Computed values

HfCr3N4 (space group Pm-3m), Zr_Cr defect, 1 of 12 replaced by GGA-PBEsol (remark: not the ground state) -> lattice constant a 4.276 Å, mean distance from the doped site to its 6 nearest neighbours 2.219 Å, change in volume per atom 1.757 %
LaBi3, slab model of the (111) surface, ~9 Å thick, outermost Bi replaced by Sn by GGA-PBE -> mean distance to the nearest neighbour 3.207 Å, height between the outermost atoms 5.665 Å, distance from a replaced site to the nearest atom of the rest of the film 3.428 Å